DFT results

The etch step NF3(g) → F (on 2 Zn) + NF2 (on 1 O) (NF3 breaking its N-F bond) on unterminated a-InGaZnO4 slab (in-plane cell area of 1.16 nm²) was studied in r2SCAN+rVV10 (remark: one patch of a glass that a learned potential made; charges from the smooth valence density), where its Bader charge of the reacting Zn atom at the transition state equals 1.31 e, its Bader charge of the reacting O atom at the transition state equals -1.12 e, its Bader charge of the reacting N atom at the transition state equals 0.86 e and its Bader charge of the reacting F atom at the transition state equals -0.45 e.